Calculated properties

crystal  space group  case  theory  remark  result
Rh-Al compound RhAl  Pm-3m  Sb in solid solution, rich limits set by the pure elements or spontaneous vacancies, ignoring other compounds  PBEsol on r2SCAN geometries  the same calculation in r2SCAN missed its lab check; may not be converged with the cell's size; this route is in doubt  equilibrium activation energy of diffusion by Rh vacancies, from its most stable site (Rh-rich) 9.28 eV; equilibrium activation energy of diffusion by Rh vacancies, from its most stable site (Al-rich) 3.47 eV
RhSi  Pnma  dissolved Au, rich limits set by the pure elements or spontaneous vacancies, ignoring other compounds  PBEsol on r2SCAN geometries  the same calculation in r2SCAN missed its lab check; this route is in doubt  equilibrium activation energy of diffusion by Rh vacancies, from its most stable site (Rh-rich) 5.71 eV; equilibrium activation energy of diffusion by Rh vacancies, from its most stable site (Si-rich) 3.84 eV